Calculated properties

Sc3TiN4 (space group No. 221) by SevenNet-0 (machine-learned potential) => cell volume per atom 11.0 Å³/atom
InGa5N6 (space group No. 8), point defect O_N (site 1 of 6), 1/18 substitution by SevenNet-l3i5 (machine-learned potential) => energy of substitution -1.84 eV
Co2GeSi (space group No. 12), (100) surface, 11.6 Å thick by DFT-PBEsol => DOS near EF (about ±0.2 eV) 0.680 states/eV per atom
GeHfCl6 (space group R-3m) by DFT (r2SCAN) => computed band gap Eg 3.32 eV
LaGe2TaO8 (space group No. 119) by MACE-MPA-0+D3(BJ) (machine-learned potential) => second-order elastic constant C44 61.37 GPa, maximum phonon frequency at Γ (simulation cell) 851.4 1/cm, Voigt-Reuss-Hill Poisson ratio ν_VRH 0.334, longitudinal wave speed cL in a polycrystal 6.502 km/s, isotropic aggregate VS 3.249 km/s, θD from elastic constants 464.0 K
NaIn (space group Pm-3m), (110) surface, 10.7 Å film by DFT (LDA) => vacuum work function 2.31 eV
GdTl3 (space group No. 221), (111) surface, 5.5 Å thick by DFT-PBEsol (remark: doubtful: it includes the strain energy of another functional's geometry) => specific surface energy 0.71 J/m²
HfZrSe4 (space group No. 166), (11-20) surface, 9.9 Å thick by DFT-PBEsol => DOS near EF (about ±0.2 eV) 0.195 states/eV per atom
diamond cubic elemental silicon, (001) surface, 5.4 Å slab, dangling bonds saturated with H by DFT-PBE => conduction band minimum below the vacuum level 3.38 eV
Hf2TiMoSi4 (space group No. 6), point defect Al_Si (site 4 of 4), 1/16 substitution by TPSS => DOS near EF (about ±0.4 eV) 0.523 states/eV per atom
Y2Sc3N5 (space group No. 139), (110) surface, 9.3 Å thick by DFT-PBEsol => conduction band minimum below the vacuum level 3.24 eV
IrV, (110) film, thickness ~8 Å, Pt replacing the outermost Ir atoms by DFT-PBEsol => DOS near EF (about ±0.2 eV) 1.287 states/eV per atom, electron spin polarization in an energy window around EF 4.98 %, largest on-site spin moment 0.476 Bohr magnetons
Lu3Pt3InSn2 (space group Amm2) by PET-OMAD-S (machine-learned potential) => B0 114 GPa
Ir3Te4Se4 (space group P-1), neutral Te-on-Ir antisite (site 1 of 3), 33-atom cell by DFT-PBEsol => DOS near EF (about ±0.4 eV) 0.372 states/eV per atom
hcp copper, with +2% equibiaxial strain applied parallel to (0001) by DFT-PBEsol => DOS near EF (about ±0.4 eV) 0.318 states/eV per atom
Nb3B2 (space group No. 127), (100) surface, 9.3 Å thick by DFT-PBEsol => DOS near EF (about ±0.2 eV) 0.545 states/eV per atom
In2Al3Ga3As8 (space group No. 5) by AM05 (remark: doubtful: it includes the strain energy of another functional's geometry) => formation energy per atom -0.31 eV/atom
zirconium trialuminide (ZrAl3) (space group No. 12), point defect Sn_Al (site 3 of 3), 1/24 substitution by MACE-MPA-0 (machine-learned potential) => energy of substitution 0.91 eV
Nb6AsP5 (space group Imm2) by DFT (r2SCAN) (remark: doubtful: it includes the strain energy of another functional's geometry) => formation energy per atom -1.01 eV/atom
Ga3Sn (space group No. 8), (010) surface, 7.8 Å thick by DFT-PBE => specific surface energy 0.22 J/m²
Cs2CuF6 (space group No. 225), point defect Rb_Cs, with 25% rubidium by PBE+U (remark: doubtful: the average over energy may be far from the value at the Fermi level itself, and can even change the other way) => DOS near EF (about ±0.4 eV) 0.454 states/eV per atom, electron spin polarization in an energy window around EF 60.75 %
CoAu3Cu2Sn6 (space group No. 164), (10-10) surface, 7.2 Å thick by DFT (r2SCAN) (remark: doubtful: it includes the strain energy of another functional's geometry) => specific surface energy 0.81 J/m²
Be2GaTi3 (space group No. 164), neutral point defect Be_Ti (next to 6 Be, 2 Ga and 6 Ti), 36-atom simulation cell, with respect to the elemental phases by DFT-PBE (remark: doubtful: it includes the strain energy of another functional's geometry) => E_form 0.37 eV
NbMoSe4 (space group Pmma), As substituting for Se (next to 1 Mo and 2 Nb), 1 in 16 by rSCAN (remark: doubtful: the cells may differ in a second way, such as a distortion that only some of them made, so their differences needn't come from the stated change) => DOS near EF (about ±0.4 eV) 0.471 states/eV per atom